Computed values

Formula & System & Method & Remark & Intensity-weighted mean harmonic frequency [cm⁻¹] \\
\hline
dried a-SiO$_2$ with strained, exposed Si and 1.4 × 10¹⁴ free OH groups per cm² & band of the antisymmetric deformation of CH3 bonded to Si (6 modes per cell) at the reacting site after the step O-H* + SiMe3(NMe2) → O-SiMe3* + HNMe2, supercell cross-section 1.5 nm² & rev-vdW-DF2 & such values missed their lab check in r2SCAN+rVV10; one small patch, and a learned potential made the glass; the product may have lower forms & 1408 \\
silicon (001) (clean, 2x1 reconstruction) & band of the bend of SiH bonded to three Si (2 modes per cell) at the reacting site after the step SiH4(g) → SiH3* + H* (at neighbouring atoms of two dimers in one row (bare Si and bare Ge)), supercell cross-section 2.4 nm² & rev-vdW-DF2 & the product may have lower forms & 597 \\